| Formula | Space group | experiment | Functional | Result |
|---|---|---|---|---|
| metallic silver (Ag) | - | bulk modulus 103.6 GPa (fcc, 298 K) | revPBE | K_0 78 GPa |
| PtCo | #12 | PtCo (CuAuI type, P4/mmm): ordered moment 1.6 μB (for Co, ordered) | PBE | N(E) within ~0.2 eV of E_F 0.991 states/eV per atom; average Fermi velocity 3.172 10⁵ m/s; degree of spin polarisation around E_F -66.08 %; largest single-site spin moment (m_max) 1.911 Bohr magnetons |